Simulation summary

According to r²SCAN, the (1 0 0) surface of delta′-dititanium nitride has a work function Φ of 3.26 eV.